1. gas-phase protolysis Pt(CH3)3Cp + CH3C(O)OH → Pt(CH3C(O)O)(CH3)2Cp + CH4: ωB97X-D3(BJ) d(Pt–O) of the new bond in the first product 2.03 Å, Pt-O Mayer BO (bond formed, product 1) 0.65, Hirshfeld stockholder charge on the first product's platinum atom 0.56 e, r(H–C) for the bond formed in the second product 1.10 Å, Mayer bond order between the newly bonded H and C atoms in the second product 1.00